Computed values

With r²SCAN, we obtain for I at a vacancy trap on the Al sublattice of Ni$_2$Al$_3$ [P$\bar{3}$m1] (lowest-energy Al site, I coordinated by 5 Ni and 6 Al) a d$_{min}$(I-Ni) of 2.45 angstrom, a d$_{min}$(I-Al) of 2.90 angstrom and a d(I–V_Al) with the vacancy at the nearest ideal Al site of 0.09 angstrom.